With CCSD(T)//ωB97X-D3(BJ), we obtain for the gas-phase ion-pair formation e⁻ + BH(NEt2) → B(NEt2)⁺ + H⁻ + e⁻ (remark: not checked against measurements) a thermochemical threshold energy at 0 K of 10.23 eV.

Calculations on the appearance of F⁺ from gaseous YFCl2 under electron impact (co-products: YCl2 + 2 e⁻) with B2GP-PLYP-D3(BJ)//ωB97X-D3(BJ) (remark: not checked against measurements) yield a thermochemical threshold energy at 0 K of 24.07 eV.

With r²SCAN-D4//ωB97X-D3(BJ), we obtain for the gas-phase dissociative ionization e⁻ + dmap → (CH3)2NCH2C(O)CH3 + H⁺ + 2 e⁻ (parent molecule: 1-dimethylamino-2-propoxyl radical) (remark: not checked against measurements) a thermochemical threshold energy at 0 K of 14.54 eV.

Calculations on the gas-phase dissociative ionization e⁻ + B(allyl)Cl2 → B(allyl)Cl⁺ + Cl + 2 e⁻ with CCSD(T)//ωB97X-D3(BJ) (remark: not checked against measurements) yield a thermochemical threshold energy at 0 K of 11.83 eV.

With PBE0-D3(BJ)//ωB97X-D3(BJ), we obtain for the appearance of F⁺ from gaseous HCOF under electron impact (co-products: HCO + 2 e⁻) (remark: not checked against measurements) a thermochemical threshold energy at 0 K of 22.54 eV.

With CCSD(T)//ωB97X-D3(BJ), we obtain for ion-pair production in the gas phase (e + WO2F → WOF⁺ + O⁻ + e) (remark: not checked against measurements; some of this molecule's thresholds have a large triples correction) a thermochemical threshold energy at 0 K of 14.54 eV.

Calculations on dissociative electron attachment to gas-phase C2H6 yielding H⁻ and C2H5 (parent molecule: ethane) with ωB97M-V//ωB97X-D3(BJ) (remark: not checked against measurements) yield a thermochemical threshold energy at 0 K of 3.50 eV.

With ωB97M-V//ωB97X-D3(BJ), we obtain for the gas-phase electron-impact dissociative ionization e + MoO2ClI → MoOClI⁺ + O + 2e (remark: not checked against measurements) a thermochemical threshold energy at 0 K of 14.78 eV.